First-principles data

With r2SCAN, we obtain for the molybdenum cobalt boride Mo₂CoB₂ (Immm) a mean vibrational wavenumber of the Mo sublattice of 218 cm⁻¹, a mean vibrational wavenumber of the Co sublattice of 246 cm⁻¹ and a mean vibrational wavenumber of the B sublattice of 548 cm⁻¹. Calculations on LiAlCl4 (P21/c) with r2SCAN yield an ε(0) of 5.5. Calculations on Ba2SiS4 (Pnma) with r2SCAN+rVV10 yield a c_V(298 K) of 0.361 J/(g K). With HSE06+SOC, we obtain for the calcium indium arsenide Ca₃In₂As₄ (Pnnm) an intrinsic carrier concentration at 600 K of 2.4e+15 cm^-3 and an intrinsic carrier concentration at 900 K of 9.5e+16 cm^-3. With r2SCAN, we obtain for the indium chromium sulfide InCr₅S₈ (C2/m) an E_form of -0.98 eV atom⁻¹. Calculations on Ga₂TeSeS (Cc) with r2SCAN and r2SCAN+rVV10 (remark: signs depend on the cell's orientation) yield an electronic contribution to the electro-optic coefficient r33 of 2.77 pm/V, an electronic contribution to the electro-optic coefficient r13 of -1.17 pm/V, an electronic contribution to the electro-optic coefficient r11 of 0.87 pm/V, an electronic contribution to the electro-optic coefficient r23 of -1.40 pm/V, an electronic contribution to the electro-optic coefficient r51 of -1.08 pm/V and an electronic contribution to the electro-optic coefficient r42 of -1.31 pm/V. With r2SCAN+U, we obtain for the calcium chromium titanium oxide Ca₃Cr₂Ti₃O₁₂ (Ia-3d) an average volume per atom of 12.1 Å³ per atom. Calculations on Na₂Co(SeO₄)₂·2H₂O (P-1) (for T = 300 K) with r2SCAN+U yield a median heat-carrier MFP of 10 nm, a κ-weighted median phonon speed of 2.6 km s⁻¹ and a median phonon lifetime (heat-carrying modes) of 3.8 ps. With HSE06+SOC, we obtain for p-type carriers in magnesium zinc telluride MgZn₂Te₃ (Cc) a thermopower at 600 K for a doping level of 1e+18 cm⁻³ of 576 uV/K, a thermopower at 600 K for a doping level of 1e+19 cm⁻³ of 378 uV/K, a thermopower at 600 K for a doping level of 1e+20 cm⁻³ of 192 uV/K and a thermopower at 600 K for a doping level of 1e+21 cm⁻³ of 61 uV/K. Calculations on the iron zirconium fluoride FeZrF₆ (P-1) with r2SCAN+U yield a mean vibrational wavenumber of the Fe sublattice of 218 cm⁻¹, a mean vibrational wavenumber of the Zr sublattice of 241 cm⁻¹ and a mean vibrational wavenumber of the F sublattice of 269 cm⁻¹. With r2SCAN, we obtain for the strontium yttrium gallium oxide SrYGa₃O₇ (Cmm2) a Ga–O nearest-neighbor distance of 1.79 Å, an Y–O nearest-neighbor distance of 2.28 Å and a Sr–O nearest-neighbor distance of 2.53 Å. With r2SCAN+U, we obtain for AgFe(CO₃)₂ (R-3) (for T = 600 K) a frequency at which the normalised accumulated lattice thermal conductivity for 100 nm crystallites reaches 50% of 66 cm⁻¹ and a frequency at which the normalised accumulated lattice thermal conductivity for 100 nm crystallites reaches 90% of 216 cm⁻¹.